Sc4P3S [Cmmm, #65], -0.8% biaxial strain in the (100) plane by r2SCAN → a 7.525 Å, b 10.50 Å, length of lattice vector c 3.710 Å, density ρ 3.455 g/cm³, mean nearest-neighbour (NN) spacing 2.617 Å, shortest bond length from Sc to its first coordination sphere 2.605 Å